First-principles data

At the r2SCAN with a full core hole level, an O atom (neighbours In at 2.07 Å (which has 5 O), In at 2.12 Å (5 O), In at 2.16 Å (5 O); 2.6 Å from the defect) at an O vacancy (charge +2; the missing O was bonded to 3 In and 1 Zn; nearest metals Zn at 2.3 Å, In at 2.3 Å, In at 2.4 Å, In at 2.7 Å and Zn at 3.1 Å) in amorphous 10:1:1 indium-gallium-zinc oxide (1 eV broadening, energy scale calibrated to ZnO's measured peak) (remark: such values missed their lab check; a learned potential made the glass) shows an E<sub>onset</sub> (O K-edge, σ = 0.25 Mb) of 530.65 eV, an O K-edge XAS intensity-weighted average energy (IWAE, 528–548 eV) of 538.50 eV, a photon energy of the 1st of 2 absorption maxima at the oxygen K edge of 532.3 eV and a photon energy of O K-edge absorption peak 2 of 2 of 539.4 eV. At the r2SCAN with a full core hole level, an O atom (neighbours Zn at 1.93 Å (which has 4 O), In at 2.05 Å (5 O), In at 2.17 Å (5 O)) in amorphous 1:1:2 indium-gallium-zinc oxide (defect-free, quenched sample 2, 1 eV broadening, energy scale calibrated to ZnO's measured peak) (remark: such values missed their lab check; a learned potential made the glass) shows an E<sub>onset</sub> (O K-edge, σ = 0.25 Mb) of 531.29 eV, an O K-edge XAS intensity-weighted average energy (IWAE, 528–548 eV) of 538.31 eV, a photon energy of the 1st of 2 absorption maxima at the oxygen K edge of 532.8 eV and a photon energy of O K-edge absorption peak 2 of 2 of 536.9 eV. At the LAK with a full core hole on r2SCAN geometries level, an O atom (neighbours Ga at 1.92 Å (which has 5 O), Ga at 2.05 Å (5 O), In at 2.40 Å (7 O), In at 2.44 Å (6 O)) in amorphous 2:1:2 indium-gallium-zinc oxide (defect-free, quenched sample 1, 1 eV broadening, energy scale calibrated to ZnO's measured peak) (remark: such values missed their lab check; a learned potential made the glass) shows an E<sub>onset</sub> (O K-edge, σ = 0.25 Mb) of 531.92 eV, an O K-edge XAS intensity-weighted average energy (IWAE, 528–548 eV) of 538.37 eV, a photon energy of the 1st of 2 absorption maxima at the oxygen K edge of 533.8 eV and a photon energy of O K-edge absorption peak 2 of 2 of 538.4 eV. According to r2SCAN with half a core hole, an O atom (neighbours Zn at 2.00 Å (which has 4 O), Zn at 2.19 Å (5 O), In at 2.19 Å (6 O), In at 2.21 Å (6 O)) in amorphous 5:1:6 indium-gallium-zinc oxide (defect-free, quenched sample 3, 1 eV broadening, energy scale calibrated to ZnO's measured peak) (remark: such values missed their lab check; a learned potential made the glass) has an E<sub>onset</sub> (O K-edge, σ = 0.25 Mb) of 531.37 eV, an O K-edge XAS intensity-weighted average energy (IWAE, 528–548 eV) of 538.13 eV, a photon energy of the 1st of 2 absorption maxima at the oxygen K edge of 534.0 eV and a photon energy of O K-edge absorption peak 2 of 2 of 538.1 eV. According to r2SCAN with a full core hole, an O atom (neighbours In at 2.09 Å (which has 6 O), In at 2.09 Å (6 O), In at 2.16 Å (6 O)) in low-density amorphous InGaZnO<sub>4</sub> (5.53 g/cm³) (defect-free, quenched sample 3, 1 eV broadening, energy scale calibrated to ZnO's measured peak) (remark: such values missed their lab check; a learned potential made the glass) has an E<sub>onset</sub> (O K-edge, σ = 0.25 Mb) of 531.35 eV, an O K-edge XAS intensity-weighted average energy (IWAE, 528–548 eV) of 538.22 eV, a photon energy of the 1st of 3 absorption maxima at the oxygen K edge of 533.2 eV, a photon energy of O K-edge absorption peak 2 of 3 of 538.6 eV and an energy of the 3rd of 3 peaks in the O K-edge XAS spectrum of 546.8 eV. According to r2SCAN with half a core hole, an O atom (neighbours Ga at 1.84 Å (which has 5 O), In at 2.08 Å (6 O), In at 2.14 Å (6 O)) in amorphous 3:1:1 indium-gallium-zinc oxide (defect-free, quenched sample 1, 1 eV broadening, energy scale calibrated to ZnO's measured peak) (remark: such values missed their lab check; a learned potential made the glass) has an E<sub>onset</sub> (O K-edge, σ = 0.25 Mb) of 531.83 eV, an O K-edge XAS intensity-weighted average energy (IWAE, 528–548 eV) of 538.76 eV and a position of the only O K-edge absorption peak of 538.8 eV. According to LAK with a full core hole on r2SCAN geometries, an O atom (neighbours Zn at 1.95 Å (which has 5 O), Zn at 1.98 Å (4 O), Zn at 2.07 Å (5 O), In at 2.24 Å (6 O)) in In-Zn-O in the amorphous phase (In:Zn at. ratio 1:1) (defect-free, quenched sample 2, 1 eV broadening, energy scale calibrated to ZnO's measured peak) (remark: such values missed their lab check; a learned potential made the glass) has an E<sub>onset</sub> (O K-edge, σ = 0.25 Mb) of 531.88 eV, an O K-edge XAS intensity-weighted average energy (IWAE, 528–548 eV) of 538.26 eV, a photon energy of the 1st of 2 absorption maxima at the oxygen K edge of 534.4 eV and a photon energy of O K-edge absorption peak 2 of 2 of 536.9 eV. At the LAK with a full core hole on r2SCAN geometries level, an O atom (neighbours Ga at 1.92 Å (which has 5 O), In at 2.02 Å (5 O), In at 2.03 Å (6 O); 3.75 Å from the defect) at an O vacancy (charge 0; the missing O was bonded to 2 In, 1 Ga and 1 Zn; nearest metals Zn at 1.4 Å, In at 2.3 Å, In at 2.4 Å, Ga at 2.4 Å and Zn at 3.5 Å) in amorphous 2:1:1 indium-gallium-zinc oxide (1 eV broadening, energy scale calibrated to ZnO's measured peak) (remark: such values missed their lab check; a learned potential made the glass; it may ionize in a larger cell) shows an E<sub>onset</sub> (O K-edge, σ = 0.25 Mb) of 531.86 eV, an O K-edge XAS intensity-weighted average energy (IWAE, 528–548 eV) of 539.03 eV, a photon energy of the 1st of 4 absorption maxima at the oxygen K edge of 534.4 eV, a photon energy of O K-edge absorption peak 2 of 4 of 539.8 eV, an energy of the 3rd of 4 peaks in the O K-edge XAS spectrum of 544.7 eV and an O K-edge XANES peak energy (peak 4 of 4) of 547.1 eV. At the r2SCAN with half a core hole level, an O atom (neighbours Zn at 1.94 Å (which has 4 O), Zn at 1.99 Å (4 O), Zn at 2.00 Å (4 O), Zn at 2.22 Å (5 O)) in In-Zn-O in the amorphous phase (In:Zn at. ratio 1:3) (defect-free, quenched sample 2, 1 eV broadening, energy scale calibrated to ZnO's measured peak) (remark: such values missed their lab check; a learned potential made the glass) shows an E<sub>onset</sub> (O K-edge, σ = 0.25 Mb) of 531.70 eV, an O K-edge XAS intensity-weighted average energy (IWAE, 528–548 eV) of 538.51 eV, a photon energy of the 1st of 4 absorption maxima at the oxygen K edge of 536.3 eV, a photon energy of O K-edge absorption peak 2 of 4 of 538.5 eV, an energy of the 3rd of 4 peaks in the O K-edge XAS spectrum of 541.2 eV and an O K-edge XANES peak energy (peak 4 of 4) of 543.3 eV. At the r2SCAN with a full core hole level, an O atom (neighbours Ga at 1.85 Å (which has 4 O), Ga at 1.89 Å (4 O), Ga at 1.96 Å (5 O)) in amorphous In-Ga-Zn oxide (In:Ga:Zn = 1:3:2) (defect-free, quenched sample 4, 1 eV broadening, energy scale calibrated to ZnO's measured peak) (remark: such values missed their lab check; a learned potential made the glass) shows an E<sub>onset</sub> (O K-edge, σ = 0.25 Mb) of 533.02 eV, an O K-edge XAS intensity-weighted average energy (IWAE, 528–548 eV) of 538.77 eV, a photon energy of the 1st of 2 absorption maxima at the oxygen K edge of 535.4 eV and a photon energy of O K-edge absorption peak 2 of 2 of 537.3 eV. At the r2SCAN with a full core hole level, a hydroxyl's O at interstitial H (charge +1) in amorphous 1:2:1 indium-gallium-zinc oxide (remark: such values missed their lab check; a learned potential made the glass; some sites include a lasting rearrangement of the glass) shows a mean O K-edge absorption onset over 15 sites (cross-section threshold 0.25 Mb, 1 eV broadening, calibrated to the measured ZnO peak) of 533.70 eV, an O K-edge onset (σ = 0.25 Mb, 1 eV broadening, calibrated to expt. ZnO peak, min. of 15 sites) of 533.09 eV, an upper end of the range of oxygen K-edge onsets across 15 sites (defined at 0.25 Mb, 1 eV spectral broadening, energy axis calibrated with the measured ZnO peak) of 534.32 eV, an O K-edge onset std. dev. (1σ, 15 sites) of 0.41 eV, a centre of gravity of the oxygen K-edge absorption spectrum over 528–548 eV, with 1 eV broadening and calibration to the measured peak of ZnO, averaged across 15 sites of 539.48 eV and a spectral centre of mass of the O K-edge absorption (528 to 548 eV, 1 eV smearing, calibrated using the measured peak of ZnO, minimum among 15 sites) of 539.05 eV. According to LAK with a full core hole on r2SCAN geometries, an O atom (neighbours In at 1.99 Å (which has 5 O), In at 2.06 Å (6 O), In at 2.11 Å (6 O)) in In<sub>2</sub>O<sub>3</sub> in the amorphous state (defect-free, quenched sample 3, 1 eV broadening, energy scale calibrated to ZnO's measured peak) (remark: such values missed their lab check; a learned potential made the glass) has an E<sub>onset</sub> (O K-edge, σ = 0.25 Mb) of 531.56 eV, an O K-edge XAS intensity-weighted average energy (IWAE, 528–548 eV) of 538.52 eV, a photon energy of the 1st of 4 absorption maxima at the oxygen K edge of 533.2 eV, a photon energy of O K-edge absorption peak 2 of 4 of 536.2 eV, an energy of the 3rd of 4 peaks in the O K-edge XAS spectrum of 538.0 eV and an O K-edge XANES peak energy (peak 4 of 4) of 545.5 eV. According to r2SCAN with half a core hole, an O atom (neighbours Zn at 1.98 Å (which has 4 O), Zn at 2.00 Å (4 O), In at 2.13 Å (6 O), Zn at 2.16 Å (5 O)) in amorphous 4:2:3 indium-gallium-zinc oxide (defect-free, quenched sample 4, 1 eV broadening, energy scale calibrated to ZnO's measured peak) (remark: such values missed their lab check; a learned potential made the glass) has an E<sub>onset</sub> (O K-edge, σ = 0.25 Mb) of 531.10 eV, an O K-edge XAS intensity-weighted average energy (IWAE, 528–548 eV) of 538.76 eV, a photon energy of the 1st of 2 absorption maxima at the oxygen K edge of 534.3 eV and a photon energy of O K-edge absorption peak 2 of 2 of 538.6 eV. At the r2SCAN with half a core hole level, an O atom (neighbours Ga at 1.83 Å (which has 4 O), Ga at 1.90 Å (5 O), Ga at 1.99 Å (5 O)) in Ga<sub>2</sub>O<sub>3</sub> in the amorphous state (defect-free, quenched sample 2, 1 eV broadening, energy scale calibrated to ZnO's measured peak) (remark: such values missed their lab check; a learned potential made the glass) shows an E<sub>onset</sub> (O K-edge, σ = 0.25 Mb) of 532.69 eV, an O K-edge XAS intensity-weighted average energy (IWAE, 528–548 eV) of 539.51 eV, a photon energy of the 1st of 3 absorption maxima at the oxygen K edge of 534.7 eV, a photon energy of O K-edge absorption peak 2 of 3 of 540.3 eV and an energy of the 3rd of 3 peaks in the O K-edge XAS spectrum of 545.6 eV. At the r2SCAN with half a core hole level, an O atom (neighbours In at 2.06 Å (which has 5 O), In at 2.09 Å (5 O), In at 2.11 Å (5 O)) in amorphous In-Ga-Zn oxide (In:Ga:Zn = 4:1:1) (defect-free, quenched sample 1, 1 eV broadening, energy scale calibrated to ZnO's measured peak) (remark: such values missed their lab check; a learned potential made the glass) shows an E<sub>onset</sub> (O K-edge, σ = 0.25 Mb) of 530.90 eV, an O K-edge XAS intensity-weighted average energy (IWAE, 528–548 eV) of 538.42 eV, a photon energy of the 1st of 3 absorption maxima at the oxygen K edge of 533.3 eV, a photon energy of O K-edge absorption peak 2 of 3 of 539.1 eV and an energy of the 3rd of 3 peaks in the O K-edge XAS spectrum of 543.4 eV. At the LAK with a full core hole on r2SCAN geometries level, an O atom (neighbours Zn at 1.92 Å (which has 4 O), Zn at 2.08 Å (4 O), In at 2.17 Å (6 O), In at 2.24 Å (5 O); 1.94 Å from the defect) at an O vacancy (charge +2; the missing O was bonded to 2 In and 1 Zn; nearest metals Zn at 2.0 Å, In at 2.3 Å, In at 2.6 Å, Ga at 3.2 Å and Zn at 3.3 Å) in amorphous In-Ga-Zn oxide (In:Ga:Zn = 3:1:2) (1 eV broadening, energy scale calibrated to ZnO's measured peak) (remark: such values missed their lab check; a learned potential made the glass) shows an E<sub>onset</sub> (O K-edge, σ = 0.25 Mb) of 531.73 eV, an O K-edge XAS intensity-weighted average energy (IWAE, 528–548 eV) of 538.28 eV, a photon energy of the 1st of 3 absorption maxima at the oxygen K edge of 534.1 eV, a photon energy of O K-edge absorption peak 2 of 3 of 537.4 eV and an energy of the 3rd of 3 peaks in the O K-edge XAS spectrum of 544.4 eV.